Q: What does r²SCAN on r²SCAN+rVV10 geometries give for a surface Ir atom (bonded to 9 Ir, and to O of the adsorbate; 0.1 Å above the adsorbate-free surface's top heavy atom; one of 3 alike) beside intact adsorbed Ti(OMe)4 on bare (111)-oriented iridium surface (surface coverage 0.98 nm⁻²)?
A: The net Bader charge of the iridium atom in the ground state is 0.17 e, the final-state Bader charge of Ir, including the core-hole charge is 0.00 e and the range of initial-state Ir 4f7/2 core-level shifts among like atoms (max − min) is 0.08 eV.